DFT results

rhombohedral ordered PbS0.25Se0.25Te0.5 (#160) | DFT (LDA) | calculated VBM–CBM gap: 0.61 eV
hexagonal BN, +1.2% [1-100] uniaxial strain | GW (G0W0@HSE06) | calculated VBM–CBM gap: 6.31 eV [lab value: unstrained BN (hexagonal, P63/mmc): band gap 6.4 eV (approximate)]
BaNi<sub>2</sub>Pb<sub>2</sub>O<sub>7</sub> (I4/mmm) | hybrid DFT (HSE06) (remark: not the ground state; doubtful) | calculated VBM–CBM gap: 0.77 eV
Al5P2AsN2 (I-4m2), at 1.5 GPa | DD-PBE0 | calculated VBM–CBM gap: 1.91 eV
InGaZnO4 (R3m), at 2.5 GPa | DD-r²SCANH | calculated VBM–CBM gap: 4.11 eV [lab value: InGaZnO4 (phase not stated) at ambient pressure: band gap 3.4 eV]
AlB2-type CaSi2 (P6/mmm), at 2.5 GPa | HISS | calculated VBM–CBM gap: 0.00 eV [lab value: CaSi2 (Cc type, tetragonal) at ambient pressure: band gap 0 eV (a metal, no gap)]
NiHfN<sub>2</sub> (I4<sub>1</sub>/amd) | r²SCAN+rVV10 (remark: not the ground state; doubtful) | calculated VBM–CBM gap: 0.00 eV
ZnO (P3m1) | DFT (r2SCAN) | calculated VBM–CBM gap: 1.16 eV [lab value: ZnO (phase not stated): band gap 3.2 eV (probably optical gap)]